the reaction CH3CHC(O)CHCCHCHCH* → CH3CHC(O)CHCCHCHC* + H* on Ru(0001); harmonic transition-state theory on rev-vdW-DF2 (remark: this method missed its lab check on barriers); log10 of the forward rate constant in s⁻¹ at 200 °C 11.1; log10 of the forward rate constant in s⁻¹ at 300 °C 11.5; log10 of the forward rate constant in s⁻¹ at 400 °C 11.8; log10 of the backward rate constant in site⁻¹ s⁻¹ at 300 °C and unit coverages 7.9
reaction Mo(CH2CHCH2)Cp(CO)2* + H* → Mo(CH2CHCH2)(CO)2* + CpH* on Mo(321); harmonic transition-state theory on RPBE//rev-vdW-DF2 (remark: the barrier may be far too high, as the path may not begin at the reactant's lowest pose; only an estimate, as no saddle converged); log10(kf/s⁻¹) at 200 °C, per site at unit coverages -10.2; log10(kf/s⁻¹) at 300 °C, per site at unit coverages -5.9; log10(kf/s⁻¹) at 400 °C, per site at unit coverages -2.8; log10 of the backward rate constant in site⁻¹ s⁻¹ at 300 °C and unit coverages -13.8
dissociation of adsorbed CH3C(C)CH into adsorbed CH3C(C)C and H on Rh(111); harmonic transition-state theory on optB88-vdW//rev-vdW-DF2 (remark: the same calculation in rev-vdW-DF2 missed its lab check on barriers); log10 of the forward rate constant in s⁻¹ at 200 °C 5.7; log10 of the forward rate constant in s⁻¹ at 300 °C 7.0; log10 of the forward rate constant in s⁻¹ at 400 °C 7.9; log10 of the backward rate constant in site⁻¹ s⁻¹ at 300 °C and unit coverages 8.6
dissociation of adsorbed CCHCH2CCCH2CHC into adsorbed CCHCH2CCCHCHC and H on Ir(211); harmonic transition-state theory on r²SCAN+rVV10//rev-vdW-DF2 (remark: the same calculation in rev-vdW-DF2 missed its lab check on barriers); log10 of the forward rate constant in s⁻¹ at 200 °C 7.8; log10 of the forward rate constant in s⁻¹ at 300 °C 8.8; log10 of the forward rate constant in s⁻¹ at 400 °C 9.5; log10 of the backward rate constant in site⁻¹ s⁻¹ at 300 °C and unit coverages 0.3